With r2SCAN+rVV10, we obtain for the reaction [C4H9S]* + MoO2Cl2 → Cl* + [C4H9S]MoO2Cl at a full inhibitor layer of butanethiol (bound by BuSH → C4H9S* + ½ H2; 5.7 per nm²) on Ru(0001)-(2×2)-O (0.25 ML, hcp sites) (1.76 nm² cell) (remark: not checked against measurements) a ΔE, separated reactants → adsorbed products of 0.57 eV and an overall energy change of reaction from isolated reactants to isolated products of 0.43 eV.